First-principles data

We ran r2SCAN+rVV10//rev-vdW-DF2 on the reaction AlHCl* → AlCl* + H* on Al/Cu-terminated η2-CuAl(001) (axes b < c < a) (remark: this method puts whole depositions too far uphill) and found that its reaction energy (each species adsorbed separately) is 0.33 eV.
When CH4* dissociation into CH3* and H* on Si-terminated NbSi2(10-12) with 3.9 preadsorbed Cl atoms per nm² (simulation cell of 1.53 nm² in the surface plane) is calculated with optB88-vdW//rev-vdW-DF2 (remark: not checked against measurements), the reaction energy (each species adsorbed separately) is -0.14 eV.